Computed values

- radium chromium sulfide (RaCrS<sub>2</sub>), film with its surfaces parallel to the (001) planes, ca. 9 Å thick, in the ordered crystal's own setting, outermost S sites occupied by Se: DFT-HSE06 (remark: doubtful) calculated band-gap energy 0.91 eV
- lithium lutetium fluoride (LiLuF<sub>4</sub>) (#88), (1 0 1)-oriented surface, 9.2 Å thick film: HISS+SOC calculated band-gap energy 9.29 eV [measured: bulk LiLuF4 (scheelite, I41/a): band gap 10.4 eV (single crystal)]
- barium zinc aluminum germanide (BaZn<sub>2</sub>AlGe) (#107), (1 0 0)-oriented surface, 11.1 Å thick film: DFT-PBEsol calculated band-gap energy 0.00 eV
- intermetallic TiNbMo<sub>4</sub>Ru<sub>2</sub> (#166), (11-20)-oriented surface, 8.8 Å thick film: HISS calculated band-gap energy 0.00 eV
- SrGaSiH (P3m1), (11-20) surface, 4.2 Å film: GW (G₀W₀@PBE) calculated band-gap energy 1.73 eV
- AuSb<sub>2</sub>S<sub>2</sub> (#11), atomically thin sheet, 2 monolayers: HISS calculated band-gap energy 0.00 eV
- gold germanide (Au<sub>8</sub>Ge) (#139), (1 1 0)-oriented surface, 12.3 Å thick film: DFT (LDA) calculated band-gap energy 0.00 eV
- calcium iridium boride (CaIr<sub>2</sub>B<sub>2</sub>), film with its surfaces parallel to the (010) planes, ≈9 Å thick, Ca → Sr substitution at the outermost Ca sites: DFT-HSE06 calculated band-gap energy 0.00 eV
- barium copper antimonide (BaCu<sub>2</sub>Sb<sub>2</sub>) (#129), (1 0 0)-oriented surface, 9.3 Å thick film: DFT-HSE06 calculated band-gap energy 0.00 eV
- Hf2RuPdBi2 (I-42d), (010) surface, 4.5 Å film: HISS+SOC calculated band-gap energy 0.56 eV
- barium silver phosphide (Ba<sub>4</sub>AgP) (#10): DFT (LDA) calculated band-gap energy 0.00 eV
- ordered Ga<sub>0.2</sub>Al<sub>0.8</sub>P<sub>0.4</sub>As<sub>0.6</sub> (#44), (1 0 0)-oriented surface, 7.9 Å thick film: HSE12 calculated band-gap energy 2.09 eV
- BaLi<sub>2</sub>SiTe<sub>4</sub> (#121), (1 0 0)-oriented surface, 11.2 Å thick film: DFT-HSE06 calculated band-gap energy 1.99 eV
- ZrTi3Se8 (R-3m), sheet, 2 layers: HSE06+D3(BJ) (remark: doubtful) calculated band-gap energy 0.20 eV
- SnCd<sub>2</sub>S<sub>2</sub>Se (#156): SOGGA calculated band-gap energy 0.00 eV
- intermetallic NbW<sub>5</sub>Mo<sub>4</sub> (#123), (1 0 1)-oriented surface, 12.4 Å thick film: TASK calculated band-gap energy 0.00 eV